Computed values

Calculations on the (111) coherent twin boundary in gallium antimonide in F-43m, cubic (a rotation twin, with 10×10²⁰ free holes per cm³) with LDA on r2SCAN geometries (remark: not checked against measurements) yield a planar fault energy of 21.4 mJ/m².
With HSE, we obtain for a manganese substitutional (Mn<sub>Si</sub>) in silicon (charge -1, spin 2, about Cs symmetry, nucleus: Si with 4 Si at 2.32 to 2.36 Å, 3.92 Å from the atom with the most spin, mean of 2 alike) (remark: may be spin-contaminated; the isotropic part lacks core polarization) a ²⁹Si isotropic hf coupling (A<sub>xx</sub> + A<sub>yy</sub> + A<sub>zz</sub>)/3 of -4.95 MHz and a b(²⁹Si) (A∥ = a + 2b) of -0.57 MHz.
Calculations on the reaction CH3CH(CH3)O* → CH3C(CH3)O* + H* on Si-terminated C54-TiSi2(111) with harmonic transition-state theory on RPBE//rev-vdW-DF2 yield a log₁₀ of the forward rate constant k<sub>f</sub> (s⁻¹) at 200 °C of 1.4, a log₁₀ of the forward rate constant k<sub>f</sub> (s⁻¹) at 300 °C of 3.5, a log₁₀ of the forward rate constant k<sub>f</sub> (s⁻¹) at 400 °C of 4.9 and a log10(k<sub>rev</sub>/s⁻¹) at 300 °C, per site at unit coverages of 9.3.
With r²SCAN, we obtain for an O atom (bonded to 2 In and 1 Ga; 3.69 Å from the defect) at an O vacancy holding two H (charge +2; as one H on metal and a hydroxyl; the missing O was bonded to 2 In and 1 Ga; nearest metals Ga at 1.8 Å, In at 2.4 Å, Zn at 2.9 Å, In at 3.0 Å and In at 3.7 Å) in a-InGaZnO<sub>4</sub> (cooling rate 270 K/ps) (remark: not checked against measurements; a learned potential made the glass; without the cell's charged background, about 0.2 eV higher per unit of positive charge; with the core hole its sign may differ) an initial-state O 1s binding energy relative to the average for oxygen in the defect-free film of 0.14 eV and an initial-state O 1s core-level binding energy shift relative to the same atom in the defect-free structure of 0.07 eV.